Within r²SCAN, SnRuU (P-62m, hexagonal) is found to have an average atomic basin volume of uranium from Bader analysis of 21.1 Å3, an average atomic basin volume of ruthenium from Bader analysis of 20.9 Å3 and an average atomic basin volume of tin from Bader analysis of 20.5 Å3.
K2Li2NpSe4 (C2/m) was studied in r2SCAN+rVV10, where its average atomic basin volume of potassium from Bader analysis equals 22.1 Å3, its average atomic basin volume of lithium from Bader analysis equals 3.6 Å3, its average atomic basin volume of neptunium from Bader analysis equals 20.4 Å3 and its average atomic basin volume of selenium from Bader analysis equals 40.0 Å3.
ZnAu3Sc2 (P-3m1, trigonal) was studied in r²SCAN, where its average atomic basin volume of scandium from Bader analysis equals 10.5 Å3, its average atomic basin volume of gold from Bader analysis equals 24.6 Å3 and its average atomic basin volume of zinc from Bader analysis equals 14.1 Å3.
Within r²SCAN, Na2MgSn2S6 (C2/m) is found to have an average atomic basin volume of sodium from Bader analysis of 9.6 Å3, an average atomic basin volume of magnesium from Bader analysis of 5.8 Å3, an average atomic basin volume of tin from Bader analysis of 14.3 Å3 and an average atomic basin volume of sulfur from Bader analysis of 31.5 Å3.
PtRu (R-3m, rhombohedral) was studied in r²SCAN, where its average atomic basin volume of ruthenium from Bader analysis equals 13.3 Å3 and its average atomic basin volume of platinum from Bader analysis equals 15.6 Å3.
In3S4 (Fd-3m, cubic) was studied in r²SCAN, where its average atomic basin volume of indium from Bader analysis equals 18.2 Å3 and its average atomic basin volume of sulfur from Bader analysis equals 28.5 Å3.
Within r²SCAN, AlPd6Sr2Si (C2/m, monoclinic) is found to have an average atomic basin volume of strontium from Bader analysis of 19.4 Å3, an average atomic basin volume of palladium from Bader analysis of 24.1 Å3, an average atomic basin volume of aluminum from Bader analysis of 8.8 Å3 and an average atomic basin volume of silicon from Bader analysis of 13.0 Å3.
Within r²SCAN, CaSnO3 (calcium metastannate) (P21/c, monoclinic) is found to have an average atomic basin volume of calcium from Bader analysis of 12.3 Å3, an average atomic basin volume of tin from Bader analysis of 10.1 Å3 and an average atomic basin volume of oxygen from Bader analysis of 14.0 Å3.